1. monoclinic TiSiGe [P2/c, No. 13], (001) facet, 6.3 Å film: r²SCAN mean NN distance 2.469 angstrom, film thickness (nucleus to nucleus) 6.177 angstrom, minimum interatomic distance 2.357 angstrom
2. monoclinic NiCu₂Al₂ [Cm, No. 8], (010) facet, 3.5 Å film: r²SCAN mean NN distance 2.422 angstrom, film thickness (nucleus to nucleus) 1.955 angstrom, minimum interatomic distance 2.374 angstrom